Computed values

Calculations on the band of the rock of CH3 bonded to C (mixed with the rock of CH3 bonded to N; the highest in wavenumber of 3 such; 4 modes per cell) at the reacting site after the step O-H* + Hf(NEtMe)4 → O-Hf(NEtMe)3* + HNEtMe on Ge(100)-(2×1) with coadsorbed OH and H (one pair per dimer, all OH along one edge of the dimer row) (A_cell = 1.3 nm²) with DFT (PBEsol) (remark: not checked against measurements; the product may have lower forms) yield an IIR per cell (E ⊥ surface) of 5.6 km/mol. With r2SCAN+rVV10, we obtain for the band of the symmetric N-H stretch of weakly hydrogen-bonded NH2 bonded to Al (3 modes per cell) at the reacting site after the step N-H* + HfCl4 → N-HfCl3* + HCl on (10-10) face of AlN whose topmost Al atoms each carry one NH₂ and whose topmost N atoms each carry one H (A_cell = 0.9 nm²) (remark: not checked against measurements; noisy force constants; the product may have lower forms) an IIR per cell (E ⊥ surface) of 14 km/mol.